Computed values

We ran DFT-LDA on monoclinic VSnS$_{4}$ (P2/m) and found that its density of states N(E) averaged over approximately E$_{F}$ ± 0.2 eV is 0.505 states/eV per atom, its spin polarization near the Fermi level is 30.36 % and its maximum atom-resolved spin moment is 0.553 μB.